Q: What does a learned potential (on structures that it relaxed and DFT didn't) give for Bi2O3 [Cmcm] (ion: Cu, by: interstitial, charge: 1, directions: 1)?
A: The migration barrier for interstitial Cu⁺ along the easiest path, by a learned potential is 0.31 eV.